RPBE on rescaled rev-vdW-DF2 geometries run on As in place of one Si atom in the top plane of the Ni/Si-terminated NiSi(111) surface, axes b < a < c (remark: the same calculation in rev-vdW-DF2 missed its lab check on pure metals) finished: E_subst for As replacing Si, with μ(As) = E(AsH3, gas) − (3/2)E(H2, gas) and μ(Si) = E(solid Si) per atom = -0.91 eV, segregation energy ΔE_seg referenced to a like site 4.9 Å beneath the surface (negative values favour this site) = -1.24 eV
PBEsol run on antipolar o-Hf0.5Zr0.5O2 (Pbca) with C substituted at 6.25% of the cation sites, fully relaxed, single Hf15Zr15C2O64 SQS (remark: not checked against measurements) finished: shortest pseudocubic lattice parameter = 5.023 Å, b_pc (a_pc ≤ b_pc ≤ c_pc) = 5.068 Å, longest cell edge in the pseudocubic setting = 5.222 Å
LDA run on rutile TiO2:Mg (1 Mg_Ti + 1 Mg_i per 16 f.u.), minimum-energy configuration among those examined, no residual stress, sp. gr. Cm, rutile parent-cell axes (a ≤ b) (remark: the same calculation in PBEsol on the r2SCAN+rVV10 structure missed its lab check; the rutile cell can't hold a distortion that may lower it) finished: clamped-ion permittivity ε_∞,a = 6.32, ε_∞ along b = 6.32, ε^∞_cc = 7.66
PBE0-D3(BJ)//ωB97X-D3(BJ) run on the gas-phase dissociative ionization e⁻ + GaMe2(StBu) → GaMe(StBu) + CH3⁺ + 2 e⁻ (remark: not checked against measurements) finished: thermodynamic energy threshold E_thr at 0 K = 13.02 eV
r2SCAN-D4//ωB97X-D3(BJ) run on the gas-phase dissociative electron attachment e⁻ + VOBr3 → VBr3⁻ + O (remark: not checked against measurements) finished: thermodynamic energy threshold E_thr at 0 K = 3.32 eV
r2SCAN+rVV10 run on Si0.5Ge0.5(100)-(2×1) with one H per dimer atom, etch step (*Ge)(*GeH)(*Si)SiH + HCl(g) → (*Ge)(*GeH)(*Si)SiCl + H2(g) (HCl replacing H), bonded neighbors of one Si in the initial state: H (1.49 Å), Si (2.36 Å), Ge (2.40 Å), Ge (2.45 Å), lateral cell area 1.22 nm² (remark: one random arrangement of the alloy) finished: equilibrium length of the newly formed Si-Cl bond in the optimized product structure = 2.08 Å
ωB97M-V//PBE0-D3(BJ) run on the gas-phase reaction SnHI3 → SnHI2 + I finished: bond dissociation enthalpy at 298 K = 230.1 kJ/mol, Gibbs free energy change of the reaction at 298 K and 1 bar = 186 kJ/mol, Gibbs free energy change of the reaction at 500 K and 1 bar = 155 kJ/mol, Gibbs free energy change of the reaction at 700 K and 1 bar = 124 kJ/mol
ωB97M-V/SMD//B3LYP-D4 run on first transition state in the aqueous cleavage of the Si-N bond of Si(OH)3-N(SiH3)2 (a cluster model of silicon nitride) by HF with HCl, 3 further explicit waters, etchant at 1 mol/L, its parts already together, associative path; at this point: Si-F forms and H transfer finished: Wiberg bond order between the central Si and the leaving N = 0.50, IAO charge on the central Si atom = 1.88 e, q_IAO(leaving N) = -1.10 e, Wiberg bond order (WBO) of the forming silicon–fluorine bond = 0.16
harmonic transition-state theory on RPBE//rev-vdW-DF2 run on AlH(N(CH3)3)* → Al(N(CH3)3)* + H* on Ir(111) (remark: a bond is so stretched that an adsorbate may be little more than its pieces) finished: base-10 logarithm of the forward reaction rate constant in s⁻¹ at 200 °C = 12.1, base-10 logarithm of the forward reaction rate constant in s⁻¹ at 300 °C = 12.3, base-10 logarithm of the forward reaction rate constant in s⁻¹ at 400 °C = 12.5
DD-PBE0 on HSE06 geometries run on monoclinic InGaZnO4 (IGZO) (space group No. 10), Pt-on-Ga substitution, Ga and Zn ordered in rows, charge +2, spin 1/2, about C1 symmetry, nucleus: Zn with 4 O at 1.94 to 2.10 Å, 3.51 Å from the atom with the most spin finished: eQV_zz/h (⁶⁷Zn) = 27.4 MHz, local spin population from Voronoi analysis = 0.009 electrons
CCSD(T)//ωB97X-D3(BJ) run on gas-phase dissociative electron attachment e⁻ + SnMe2(OH)2 → SnMe2(OH) + OH⁻ (remark: not checked against measurements) finished: thermodynamic energy threshold E_thr at 0 K = 2.37 eV
PW6B95-D3(BJ)//ωB97X-D3(BJ) run on abstraction reaction InF3 + H → InF2 + HF in the gas phase finished: enthalpy change from reactants to products at 298 K = -145.7 kJ/mol
HISS run on V_O + H near the interface of a-HfO2 on a-InGaZn4O7, 5.4 Å into the a-HfO2 from interface 1 (remark: one site in one model; the defect moves or rebonds away from this site; a lower structure may be missing; the passivant doesn't stay bonded at the defect; not checked against measurements) finished: passivation reaction energy referenced to H2 molecules, with the Fermi level at mid-gap of amorphous InGaZn4O7 (negative = exothermic) = -2.63 eV
r2SCAN on r2SCAN+rVV10 geometries run on bare β-Si3N4(0001), C atom (in C2H5Zn; bonded to 2 H, C and Zn, and to Si of the surface) of reacted ZnEt2 (split into C2H5Zn (on N and Si) and C2H5 (on Si)), coverage 0.67 per nm² (remark: the surface is metastable, as it has a lower form; other products may be lower) finished: ground-state Bader charge of C = -0.65 e, C Bader charge (core-hole state, incl. hole charge) = -1.32 e, core-hole-induced increase in the adsorbate's Bader electron count (overestimates CT) = 0.34
PBE0-D3(BJ)//ωB97X-D3(BJ) run on unimolecular decomposition of Hf(O)H(g) to HfO(g) and H(g) (remark: not checked against measurements) finished: bond dissociation energy (BDE) at 0 K = 2.33 eV
r2SCAN+rVV10 run on non-crystalline Ta2O5 with 4.7 OH groups per square nanometre and Ru(CO)3(tmm·H) grafted onto O by reaction of Ru(tmm)(CO)3 with a surface O-H group, reaction Ru(CO)3(tmm·H)* + H2 → RuH(CO)3(tmm·H)* + H* (with that H on an atom that held the fragment, and then RuC7H8O3 leaves to the gas), lateral cell area: 1.27 nm² (remark: one patch of a glass that a learned potential made; the slab has a lower form) finished: atoms-in-molecules (AIM) charge of the reacting O atom at the transition state = -1.23 e, atoms-in-molecules (AIM) charge of the reacting Ru atom at the transition state = 0.98 e
r2SCAN run on Co at the Cu(111)/α-quartz SiO2(0001) coincidence interface with O-terminated SiO2, one solute atom per 0.66 nm², with SiO2 strained 2.8% and 2.8% to fit a 4:1 surface-cell match at 0° rotation (remark: not checked against measurements; an idealized interface, with no sites tried inside the SiO2; the conductor would break within itself first; the bare oxygen-rich face may have a lower form) finished: solute free-surface segregation energy, Cu fracture surface vs bulk Cu substitutional site (negative if favourable) = -0.14 eV
ωB97M-V//ωB97X-D3(BJ) run on the gas-phase dissociative ionization e⁻ + In(SH) → In⁺ + SH + 2 e⁻ (remark: not checked against measurements) finished: thermodynamic energy threshold E_thr at 0 K = 8.95 eV
B2GP-PLYP-D3(BJ)//ωB97X-D3(BJ) run on WCl4⁻ formation by electron attachment to gas-phase WFCl4 with loss of a neutral fluorine atom (remark: not checked against measurements) finished: thermodynamic energy threshold E_thr at 0 K = 2.25 eV
RPBE ΔSCF on r2SCAN+rVV10 geometries run on bare Rh(111), In atom (in CH3In; bonded to C, and to 3 Rh of the surface) of reacted InMe3 (split into CH3In (on Rh) and 2 × CH3 (on Rh)), coverage 1.01 per nm² (remark: not checked against measurements; other products may be lower) finished: core-level In 3d5/2 binding-energy shift (relative to In bonded to 3 C in gaseous InMe3, after adding the adsorbate-free surface's work function) = -1.71 eV
RPBE run on cubic Ni (nickel) (space group No. 225), bound vacancy–oxygen pair, FM, O coordinated by 4 Ni (remark: rough, from a coarse k-mesh) finished: relaxation volume = 1.3 Å³
DD-PBE0 run on O interstitial in 2:1:2 (In:Ga:Zn) amorphous In-Ga-Zn oxide, ε_F at the CBM, chemical potential from ½O2, site with a peroxo group for q = 0, binding Zn (2.00 Å) and In (2.14 Å) through one O, Zn (1.93 Å) and In (2.27 Å) through the other (remark: a learned potential made the glass; not checked against measurements, and a related check on crystals missed; a single hole may be bound too weakly; one site in one model) finished: E^f (q = -1) = 0.35 eV
rev-vdW-DF2 on r2SCAN+rVV10 geometries run on hydrogenated amorphous silicon, with 10% H (modelled as H12Si108), one NH3 molecule, at one cell's lowest site, centred 2.73 Å from the nearest atom of the undisturbed glass, closest contact H to H 1.85 Å (remark: not checked against measurements; a learned potential made the glass; bonds of the glass change) finished: energy of solution from the gas phase (negative if energetically favourable) = -1.18 eV
r2SCAN run on Σ59 (553)[1-10] symmetric tilt grain boundary in rock-salt ZrN (remark: not checked against measurements; the cut leaves faces that lie above the crystal's plain ones) finished: interfacial work of separation = 3.44 J m⁻²
PBEsol run on Σ65 (740)[001] symmetric tilt grain boundary in fcc Cu (remark: not checked against measurements) finished: interfacial work of separation = 3.04 J m⁻²
harmonic transition-state theory on RPBE//rev-vdW-DF2 run on reaction SiH4* + Cl* → SiH3* + HCl* on Sc/Si-terminated ScSi(010) (axes c < a < b) (remark: the program warned about an electronic state; freeing the products takes more than this barrier; probably too high; no saddle, and the path may rise further; a reactant or product has no intact minimum) finished: log10 of the forward rate constant in s⁻¹ at 200 °C, per site at unit coverages = -12.8, log10 of the forward rate constant in s⁻¹ at 300 °C, per site at unit coverages = -8.1, log10 of the forward rate constant in s⁻¹ at 400 °C, per site at unit coverages = -4.7
CCSD(T)//ωB97X-D3(BJ) run on non-resonant production of the C⁺/Br⁻ ion pair by electron impact on gaseous CBr (remark: not checked against measurements) finished: thermodynamic energy threshold E_thr at 0 K = 11.26 eV
HSE06-D3(BJ)//r2SCAN+rVV10 run on AlN(10-10) surface with one OH on every surface Al atom and one H on every surface N atom, etch step *Al + *OH + HBr(g) → *Al-Br + H2O(g) (HBr turning OH into H2O), periodic slab with a lateral area of 0.93 nm² (remark: not checked against measurements; the surface is metastable, as it has a lower form) finished: overall reaction energy (isolated reactants to isolated products) = -0.36 eV, energy of the adsorbed products relative to the separated reactants = -0.86 eV, E_des of the gaseous product = 0.50 eV
PBEsol ΔSCF on r2SCAN+rVV10 geometries run on uncovered (0001) face of ruthenium, I atom (bonded to 3 Ru of the surface) of reacted TiI4 (split into I3Ti (on Ru) and I (on Ru)), adsorbed at a surface density of 0.99 × 10¹⁴ per cm² (remark: its lab check passed, but had no case like this; other products may be lower) finished: I 3d5/2 core-electron binding energy (CEBE) from E_F on a scale anchored to one measured line = 620.09 eV
LAK on r2SCAN geometries run on In-Ga-Zn oxide (amorphous, 1:3:2 metal atomic ratio), Zn atom (neighbours O at 1.92, 1.95 and 2.33 Å; H at 1.65 Å; nearest metal Zn at 2.90 Å; 1.65 Å from the defect) at an O vacancy holding one H (charge 0; as H on metal; the missing O was bonded to 1 In, 1 Ga and 1 Zn; nearest metals Zn at 1.8 Å, Ga at 1.8 Å, In at 2.5 Å, Ga at 3.1 Å and Zn at 3.2 Å) (remark: not checked against measurements; a learned potential made the glass; the isotropic part lacks core polarization; this form is never the stable one in HSE06) finished: ⁶⁷Zn Fermi contact coupling constant = -17.0 MHz, ⁶⁷Zn HFC tensor principal value of least magnitude = -9.6 MHz, principal ⁶⁷Zn HFCC (middle in magnitude) = -19.5 MHz, principal ⁶⁷Zn hyperfine coupling constant of largest magnitude = -21.8 MHz
r2SCAN on r2SCAN+rVV10 geometries run on clean TiN(100), O atom (bonded to C; 6.2 Å above the adsorbate-free surface's top heavy atom) of intact adsorbed Mo(CO)6, adsorbed at a surface density of 0.86 × 10¹⁴ per cm² finished: ground-state Bader charge of O = -1.15 e
LDA run on B-doped wurtzite AlN with B on 2.08% of cation sites, no applied stress, one quasirandom Al47BN48 supercell, lowest-energy route found for polarity inversion of 48 f.u., path unconstrained (remark: not checked against measurements) finished: energy barrier to polarisation reversal, ΔE_b = 90.9 meV per formula unit